Crystal; Space group; System; Method; Remark; Result
titanium nitride; Fm-3m; beryllium incorporated on the titanium sublattice (BeTi); PBEsol on r²SCAN geometries; not checked against measurements; solution energy (against bulk Be and bulk Ti) 2.78 eV
TiTaN2; I41/amd; Bi on Ta's site, an ordered alloy; optB86b-vdW on r²SCAN geometries; not checked against measurements; solution energy (against bulk Bi and bulk Ta) 7.13 eV
zirconium carbide; Fm-3m; niobium interstitial defect (Nb_i); optB86b-vdW on r²SCAN geometries; not checked against measurements; solution energy (against bulk Nb) 8.52 eV
trinickel silicide; Pm-3m; lithium incorporated on the nickel sublattice (LiNi), rich limits set by the pure elements or spontaneous vacancies, ignoring other compounds; optB86b-vdW on r²SCAN geometries; not checked against measurements; "solution energy (Ni-rich, Li from bulk Li) 0.28 eV; solution energy (Si-rich, Li from bulk Li) -0.32 eV"
NbC; Fm-3m; Rh on Nb's site, rich limits set by the pure elements or spontaneous vacancies, ignoring other compounds; r²SCAN; not checked against measurements; "solution energy (Nb-rich, Rh from bulk Rh) 2.28 eV; solution energy (C-rich, Rh from bulk Rh) 2.21 eV"
nickel disilicide; Fm-3m; indium incorporated on the nickel sublattice (InNi), rich limits set by the pure elements or spontaneous vacancies, ignoring other compounds; RPBE on r²SCAN geometries; not checked against measurements; "solution energy (Ni-rich, In from bulk In) 4.88 eV; solution energy (Si-rich, In from bulk In) 3.94 eV"
Ni2Al3; P-3m1; chlorine interstitial defect (Cl_i), most stable site, Cl next to 4 Al, host Ni displaced off the lattice sites, Cl taken from HCl with release of H2; r²SCAN; "not checked against measurements; the lowest interstitial has a host atom off its site, which may take a high barrier to reach; in the undisturbed crystal it would dissolve less, bind to vacancies much more strongly and perhaps move faster"; "solution energy (without zero-point energy) 2.97 eV; solution energy (with zero-point energy) 2.96 eV"
dimolybdenum carbide; Pbcn; manganese incorporated on the molybdenum sublattice (MnMo); optB86b-vdW on r²SCAN geometries; not checked against measurements; solution energy (against bulk Mn and bulk Mo) 0.51 eV
Rh interstitial in hydrogenated amorphous silicon carbonitride (a-SiCN:H, 21 at.% H); -; charge 0, mean over cells' lowest sites; HSE06 on r²SCAN geometries; "not checked against measurements; the glass is a bond-switching model; the guest binds to a flaw of the glass in some cells; the glass settled further in some cells"; solution energy (against a free Rh atom) -4.34 eV
extra Ir atom in borosilicate glass with four B to 15 Si; -; charge +1, Fermi level at mid-gap, mean over cells' lowest sites; DD-PBE0 on r²SCAN geometries; "not checked against measurements; the glass is a bond-switching model"; solution energy (against a free Ir atom) -1.15 eV
titanium disilicide; Cmcm; manganese incorporated on the silicon sublattice (MnSi), the lowest of the inequivalent sites; PBEsol on r²SCAN geometries; not checked against measurements; solution energy (against bulk Mn and bulk Si) 0.87 eV
titanium trialuminide; I4/mmm; cadmium incorporated on the titanium sublattice (CdTi); RPBE on r²SCAN geometries; not checked against measurements; solution energy (against bulk Cd and bulk Ti) 2.71 eV